First-principles data

(1 0 0)-oriented Mo2Ta5 surface in I4/mmm, No. 139, t_film = 6.4 Å by PBEsol -> work function Φ 4.02 eV
RuScK2O6 in Fm-3m, No. 225, La dopant on a Sc site, 1/4 substitution by PBEsol -> energy of substitution 2.06 eV